Task: estimate the r2SCAN result for KGdO2 in R-3m.
Answer: bulk modulus B 84 GPa